DFT results

## the aqueous cleavage of the Hf-O bond of Hf(OH)3-OTi(OH)3 (a cluster model of doped or mixed HfO2) by water, 3 further explicit waters, in pure water, hydrolysis
ωB97M-V/SMD//B3LYP-D4 results
remark: this method missed its lab check; includes the metal's uptake of water; the metal may hold too few waters; forms with a further bridge, which can be much lower, were left out
G$_{rel}$ of the reactant complex (RC) at 25 °C, with the infinitely separated reactants set to zero: -59.4 kJ mol⁻¹
free energy barrier to Hf–O bond breaking measured from the isolated reactants at 25 °C: 17.1 kJ mol⁻¹
free energy of the product complex with respect to the isolated reactants at 25 °C: -25.1 kJ mol⁻¹

## HfF4(100) with one added HfF4 unit, ligand transfer F* + Hhfac → hfac* + HF, which hands hfac to the added Hf atom (originally bonded to 6 F), 1.52 nm² cell
ωB97M-V//r2SCAN+rVV10 results
remark: r2SCAN+rVV10 missed its lab check on barriers; a lower path may exist; the product has a lower form
effective barrier including desorption, defined as the largest rise from any state to a later state: 0.92 eV

## adsorbed TaBr on Al-terminated Al$_3$Ta(110)
RPBE//rev-vdW-DF2 results
remark: the same calculation in rev-vdW-DF2 missed its lab check
formation energy relative to Ta(s), HBr(g) and H$_2$(g): -0.25 eV

## reaction Al(CH3CH(CH2)CH3)(acac)* → Al(CH3CH(CH2)CH3)* + acac* on Al-terminated θ-CuAl2(001), acac: acetylacetonate
r2SCAN+rVV10//rev-vdW-DF2 results
remark: this method puts whole depositions too far uphill; the surface itself rearranges
energy of reaction with all species adsorbed separately: 0.53 eV

## rhombohedral Pb$_2$ZrTiO$_6$ (space group R3m), Cr$_{\mathrm{Zr}}$ defect
G0W0 from r2SCAN + r2SCAN relaxation energies results
remark: less sure for a partly filled d or f shell; a charge may not be stable; the host's gap is unsure; not converged with the cell's size; not checked against measurements
transition level ε(+2/+1) measured from the VBM: 1.26 eV

## amorphous SiO$_2$ surface bearing 4.1 OH groups per nm², reaction O-H* + Hf(NEtMe)4 → O-Hf(NEtMe)3* + HNEtMe (Hf(NEtMe)4 = tetrakis(ethylmethylamido)hafnium) at a full inhibitor layer of butylphosphonic acid (bound by BuPO3H2 + OH* → PC4H10O3* + H2O; 3.4 per nm²), in-plane cell area 1.45 nm², pressure of the gas 10 Pa
transition-state theory on ωB97M-V//r2SCAN+rVV10 results
remark: not checked against measurements; from a constrained structure, not a true saddle; one patch of a glass that a learned potential made; the final products' energy is unknown; the slab has a lower form; with estimated vibrations
log10 of the site-normalized net reaction rate in s⁻¹ at 150 °C, with competing channels neglected: -53.4
log10 of the site-normalized net reaction rate in s⁻¹ at 250 °C, with competing channels neglected: -44.7
log10 of the site-normalized net reaction rate in s⁻¹ at 350 °C, with competing channels neglected: -38.8

## aqueous scission of the niobium–oxygen bond in NbO(OH)2-ONbO(OH)2 (a molecular model for Nb2O5) by HF in the presence of H3O⁺, 3 further explicit waters, etchant at 1 mol/L, its parts already together, a second alternative to the lowest path found, a path on which the metal first binds the new group
LC-ωPBE-D3(BJ)/SMD//B3LYP-D4 results
remark: this method missed its lab check; rough, as a constrained structure stands in for a saddle; the metal has fewer neighbors than in many solids, so may react far more easily than its film; the metal may hold too few waters; ωB97M-V's barriers on metals are below measured ones; forms with a further bridge, which can be much lower, were left out
Gibbs energy of activation at 25 °C taken as the largest increase from the reactants or any preceding minimum: 52.9 kJ mol⁻¹

## the reaction CHCHCHCCHO* + O* → CCHCHCCHO* + OH* on Ir(111)
harmonic transition-state theory on RPBE//rev-vdW-DF2 results
common logarithm of the rate constant of the forward reaction in s⁻¹ per site, at 200 °C and unit coverages: -1.0
common logarithm of the rate constant of the forward reaction in s⁻¹ per site, at 300 °C and unit coverages: 1.5
common logarithm of the rate constant of the forward reaction in s⁻¹ per site, at 400 °C and unit coverages: 3.3
log10 of the site-normalized backward rate constant in s⁻¹ at unit coverages, 300 °C: 3.3